Calculations on a MoSSe homobilayer with atomic sequence Se-Mo-S-S-Mo-Se from the bottom, stacked midway between AbA BcB and AbA CaC (at -2% biaxial strain, sites lettered from the bottom, anions in capitals) with r²SCAN+rVV10 (remark: not checked against measurements) yield an energy relative to AbA BcB stacking of 14.70 meV per unit cell and a d_int (distance between the layers' facing atomic planes) of 3.202 Å.